{"compound": "Ge2ZnO2Cl2", "space_group": "P-1", "method": "DFT-HSE06", "calculated E_gap [eV]": 3.41}
{"compound": "Mg2Cd4S4TeSe", "space_group": "#8", "method": "DFT-r2SCAN", "S-wave velocity of the polycrystalline material [km s⁻¹]": 1.982, "Debye temperature (elastic) [K]": 222.7}
{"compound": "Ba2SrAl2As4", "space_group": "C2/m", "method": "DFT-HSE06", "V/N [Å³/atom]": 28.3}
{"compound": "alpha-CuInSe2", "system": "Ta substituting for In, 1 out of 8", "method": "DFT-HSE06", "remark": "doubtful: the moment doesn't fit the electron count, so bands are partly filled on this k-mesh", "calculated widest band gap in the vicinity of the Fermi level [eV]": 0.463, "calculated energy gap between occupied and unoccupied states [eV]": 0.000, "net spin magnetisation per cell [μB]": 1.75, "max. atomic spin moment m_s [μB]": 1.062, "lab value": "undoped CuInSe2 (I-42d): band gap 1.04 eV (298 K)"}
{"compound": "TaS2", "system": "As substituting for S in a sheet, 4.17% As", "method": "DFT-r2SCAN", "thickness t measured between outermost atomic centres [Å]": 3.402, "mean dopant–neighbour distance over the 3 closest atoms [Å]": 2.599, "relative change in area per atom [%]": 0.467}
{"compound": "N2S3Cl2", "space_group": "#4", "system": "2D slab, 2 monolayers", "method": "PET-MAD-S 1.6+D3(BJ) (machine-learned potential)", "cleaving energy [J m-2]": 0.35}
{"compound": "MoReS3Se", "space_group": "Cm", "system": "sheet, 2 layers", "method": "optB88-vdW", "density of states N(E) averaged over approximately E_F ± 0.2 eV [states/eV per atom]": 0.515}
{"compound": "NiAl7", "space_group": "#225", "system": "Zn substituting for Al (next to 12 Al), 1 out of 28", "method": "DFT-HSE06", "density of states N(E) averaged over approximately E_F ± 0.4 eV [states/eV per atom]": 0.366}